Compound & Space group & System & Functional & Remark & Energy of substitution [eV] \\
\hline
HfSe & #109 & I-for-Se substitution, 1 in every 18 substituted & DFT-r2SCAN & - & 3.3 \\
famatinite-type Cu$_{3}$SbSe$_{4}$ & - & Te-for-Sb substitution, 1 in every 4 substituted & vdW-DF-cx & doubtful: it includes the strain energy of another functional's geometry & 0.9 \\
Mg3N2 & Ia-3 & Se substituting for N (site 1 of 2), 1 in 16 & MS2 & doubtful: it includes the strain energy of another functional's geometry & 1.7 \\
Mo$_{3}$V$_{8}$Ti & #156 & Ta-for-vanadium substitution (site 1 of 4), 1 in every 24 substituted & DFT-r2SCAN & - & 0.6 \\